First-principles data

| compound | symmetry | system | theory | remark | smallest-magnitude principal value of the ¹⁹F hyperfine tensor [MHz] | principal fluorine-19 hyperfine coupling of intermediate magnitude [MHz] | largest-magnitude ¹⁹F HFC tensor principal component [MHz] | core contribution to the ¹⁹F Fermi-contact hyperfine coupling [MHz] |
|---|---|---|---|---|---|---|---|---|
| HfSiO₄ (hafnium silicate) | I4₁/amd | F substituting for O neighboring a H interstitial defect, charge -1, spin 1/2, about C1 symmetry, nucleus: F with 1 Si at 1.98 Å, 1 H at 2.03 Å and 2 Hf at 2.25 to 2.26 Å, part of the defect, 2.26 Å from the atom with the most spin | HSE06 | this charge is never the stable one; in a test radical the isotropic part was over 25% off the all-electron value | -10.6 | -19.9 | 40.7 | -4.91 |
| 4H-SiC | P63mc | vanadium (V, which isn't a vacancy) on Si's site next to interstitial F, 4H polytype, charge -2, spin 1, on the hexagonal site of Si, about Cs symmetry, nucleus: F with 2 Si at 1.86 Å and 1 V at 1.92 Å, part of the defect, 1.92 Å from the atom with the most spin | HSE06 | in a test radical the isotropic part was over 25% off the all-electron value | -5.66 | 6.15 | -16.2 | -1.95 |
| monoclinic zirconia | P2₁/c | N substituting for O neighboring a F interstitial defect, charge -1, spin 1/2, on the O site with 3 Zr at a mean 2.09 Å, about C1 symmetry, nucleus: F with 1 N at 2.16 Å, 3 Zr at 2.23 to 2.54 Å and 3 O at 2.36 to 2.47 Å, part of the defect, 2.16 Å from the atom with the most spin | HSE06 | this charge is never the stable one; in a test radical the isotropic part was over 25% off the all-electron value | 379 | 383 | 814 | -94.3 |